Computed values

| crystal | system | functional | remark | binding energy relative to the free atom (positive = bound) [eV] |
|---|---|---|---|---|
| single Au atom adsorbed on clean WC(0001) with W as the outermost layer | not reacted with the substrate | RPBE | the same calculation in r2SCAN+rVV10 missed its lab check | 3.03 |
| single Ta adatom on a free monolayer of MoS2, with one top S in 16 missing | not reacted with the substrate | rev-vdW-DF2 | the same calculation in r2SCAN+rVV10 missed its lab check | 6.21 |
| single Mo adatom on Si(100)-(2×1), with one NH2 and one H on each dimer, and every NH2 on the same side of the row | including reactions with the surface | r2SCAN+rVV10 | this method missed its lab check; may include a change of the surface itself; an atom lies within the surface; it reacts with the surface, and a lower structure may well be missing | 3.20 |
| single Ir adatom on bare C54-TiSi2(001) | including reactions with the surface | PBEsol | the same calculation in r2SCAN+rVV10 missed its lab check; may include a change of the surface itself; it reacts with the surface, and a lower structure may well be missing; the thin slab distorts; the surface is metastable, as it has a lower form | 9.27 |
| one In adatom on the clean monoclinic HfO2(-111) surface | not reacted with the substrate | r2SCAN+rVV10 | this method missed its lab check | 1.54 |
| single Al adatom on θ-TaN(0001), with a full layer of NH in the places of the next N | not reacted with the substrate | PBEsol | the same calculation in r2SCAN+rVV10 missed its lab check; an idealized termination | 3.78 |
| single Co adatom on monolayer MoSe2 | not reacted with the substrate | HSE06+D3(BJ)//r2SCAN+rVV10 | the same calculation in r2SCAN+rVV10 missed its lab check | 1.21 |
| single Rh adatom on bare Si0.5Ge0.5(100), with buckled dimers (p(2×2)) | including reactions with the surface | HSE06+D3(BJ)//r2SCAN+rVV10 | the same calculation in r2SCAN+rVV10 missed its lab check; an atom lies within the surface; it reacts with the surface, and a lower structure may well be missing; the program warned about an electronic state | 4.75 |
| a single Sb adatom on bare AlN(10-10) | unreacted with the surface | rev-vdW-DF2 | the same calculation in r2SCAN+rVV10 missed its lab check | 2.38 |
| a single Pt adatom on bare GaAs(110) | including any reaction with the surface | r2SCAN+rVV10 | this method missed its lab check; it reacts with the surface, and a lower structure may well be missing | 5.07 |
| single Ru adatom on 4H-SiC(0001), with one H on each top Si atom | including reactions with the surface | PBEsol | the same calculation in r2SCAN+rVV10 missed its lab check; it reacts with the surface, and a lower structure may well be missing | 4.18 |
| a single Ni adatom on monolayer WSe2 | unreacted with the surface | PBEsol | the same calculation in r2SCAN+rVV10 missed its lab check | 3.39 |